Calculated properties

Within hybrid DFT (HSE06), the Mg_Zn–Li_Zn complex in ZnGaInO4 (space group #10) (Ga and Zn ordered in rows, charge +1, spin 1, about Cs symmetry, nucleus: Mg with 5 O at 1.97 to 2.17 Å, part of the defect, 4.11 Å from the atom with the most spin) (remark: the isotropic part lacks core polarization) is found to have a ²⁵Mg HFC principal component Aii (smallest in magnitude) of -0.01 MHz, a ²⁵Mg principal hyperfine coupling constant of intermediate magnitude of 0.13 MHz and a largest-magnitude ²⁵Mg A-tensor eigenvalue of 0.15 MHz.
Within hybrid DFT (HSE06), a Ga vacancy near the interface of pseudomorphic Al0.25Ga0.75N on GaN(0001) (1.0 Å into the GaN from interface 1, the Ga face, (0001), of GaN against Al0.25Ga0.75N, at a site bonded to 4 N) (remark: one site in one model; this method missed its lab check) is found to have an isotropic hyperfine coupling constant A_iso of the 14N nucleus with the most spin density, charge state -2 of 38.2 MHz.